Calculated properties

adsorbate-free Mo(110), surface Mo atom (bonded to 10 Mo, and to S of the adsorbate; level with the adsorbate-free surface's top heavy atom; one of 2 alike) beside reacted BuSH (split into C4H9S (on Mo) and H (on Mo)), adsorbed at a surface density of 0.89 × 10¹⁴ per cm²
functional: RPBE ΔSCF on r2SCAN+rVV10 geometries
remark: its lab check passed, but had no case like this; other products may be lower
BE(Mo 3d5/2) relative to the Fermi edge with single-line experimental calibration: 227.70 eV
Mo 3d5/2 binding energy shift relative to the substrate peak: -0.19 eV